DFT results

formula, space group, method, result
SmNi2Si2, I4/mmm, DFT-r2SCAN, absorptive part of the interband relative permittivity at 3 eV 9.8; absorptive part of the interband relative permittivity at 5 eV 8.1
trigonal ScMgAu2Ga2, "P-3m1, #164", DFT-r2SCAN, absorptive part of the interband relative permittivity at 3 eV 15; absorptive part of the interband relative permittivity at 5 eV 6.7
orthorhombic Hf2AlSi, "Amm2, #38", DFT-r2SCAN, absorptive part of the interband relative permittivity at 3 eV 14; absorptive part of the interband relative permittivity at 5 eV 11
Li8La7Ge10, Cmmm, DFT-r2SCAN, absorptive part of the interband relative permittivity at 0.5 eV 28; absorptive part of the interband relative permittivity at 0.75 eV 18; absorptive part of the interband relative permittivity at 1 eV 13; absorptive part of the interband relative permittivity at 1.25 eV 13; absorptive part of the interband relative permittivity at 1.5 eV 13; absorptive part of the interband relative permittivity at 2 eV 17
YScIr4, F-43m, DFT-r2SCAN, absorptive part of the interband relative permittivity at 0.5 eV 78; absorptive part of the interband relative permittivity at 0.75 eV 78; absorptive part of the interband relative permittivity at 1 eV 66; absorptive part of the interband relative permittivity at 1.25 eV 49; absorptive part of the interband relative permittivity at 1.5 eV 39; absorptive part of the interband relative permittivity at 2 eV 51
hexagonal ScPdSn, "P-62c, #190", DFT-r2SCAN, absorptive part of the interband relative permittivity at 3 eV 16; absorptive part of the interband relative permittivity at 5 eV 9.1
orthorhombic Ba2BiSb2, "Immm, #71", r2SCAN+rVV10, absorptive part of the interband relative permittivity at 3 eV 12; absorptive part of the interband relative permittivity at 5 eV 6.6
cubic Y4GeAs3, "Pm-3m, #221", DFT-r2SCAN, absorptive part of the interband relative permittivity at 3 eV 7.7; absorptive part of the interband relative permittivity at 5 eV 8.9
orthorhombic YPS, "Pnma, #62", DFT-r2SCAN, absorptive part of the interband relative permittivity at 3 eV 8.3; absorptive part of the interband relative permittivity at 5 eV 13
Ba2NiC2, P-3m1, DFT-r2SCAN, absorptive part of the interband relative permittivity at 3 eV 7.5; absorptive part of the interband relative permittivity at 5 eV 4.5
monoclinic La5Ni2Ge5, "C2/m, #12", DFT-r2SCAN, absorptive part of the interband relative permittivity at 3 eV 13; absorptive part of the interband relative permittivity at 5 eV 8.3
trigonal SrIn2Ge2, "P-3m1, #164", DFT-r2SCAN, absorptive part of the interband relative permittivity at 3 eV 24; absorptive part of the interband relative permittivity at 5 eV 8.6
tetragonal YSnBi2, "P4/mmm, #123", r2SCAN+rVV10, absorptive part of the interband relative permittivity at 0.5 eV 68; absorptive part of the interband relative permittivity at 0.75 eV 47; absorptive part of the interband relative permittivity at 1 eV 31; absorptive part of the interband relative permittivity at 1.25 eV 24; absorptive part of the interband relative permittivity at 1.5 eV 23; absorptive part of the interband relative permittivity at 2 eV 19
C14 Laves phase TiFe2, P63/mmc, DFT-r2SCAN, absorptive part of the interband relative permittivity at 3 eV 18; absorptive part of the interband relative permittivity at 5 eV 7.1
hexagonal Ca2Zn6Si3, "P-62m, #189", DFT-r2SCAN, absorptive part of the interband relative permittivity at 0.5 eV 11; absorptive part of the interband relative permittivity at 0.75 eV 22; absorptive part of the interband relative permittivity at 1 eV 21; absorptive part of the interband relative permittivity at 1.25 eV 12; absorptive part of the interband relative permittivity at 1.5 eV 11; absorptive part of the interband relative permittivity at 2 eV 19
tetragonal BaMg4Au4, "P42/nmc, #137", DFT-r2SCAN, absorptive part of the interband relative permittivity at 3 eV 5.0; absorptive part of the interband relative permittivity at 5 eV 3.7